DFT results

- Ge₅Si₂C (P3m1): GFN1-xTB (tight binding) volume 20.9 Å³ per atom